Computed values

unsupported 5-cation-layer Hf₀.₅Zr₀.₅O₂ (101) slab cleaved from the tetragonal P42/nmc phase, indexed on a 3.6 × 3.6 × 5.2 Å cell, Hf and Zr in alternate planes, with 3 H2O taken up on each face per 45 Å² cell by r2SCAN+rVV10 (remark: not checked against measurements) => energy of the parent bulk crystal relative to the bulk monoclinic (P21/c) phase 94.9 meV per cation
freestanding (001)-oriented HfO₂ thin film 6 cation layers thick, cut from the ferroelectric orthorhombic Pca2_1 phase, polar axis c, with 2 × (O replaced by NH) on each face per 26 Å² cell, faces named by its polarization as cut by HSE06 on r2SCAN+rVV10 geometries (remark: not checked against measurements) => energy of the parent bulk crystal relative to the bulk monoclinic (P21/c) phase 72.4 meV per cation